DFT results

Q: What does PW91 give for C4VZr3 (Pm-3m, cubic)?
A: The formation energy from the elements is -0.71 eV atom⁻¹.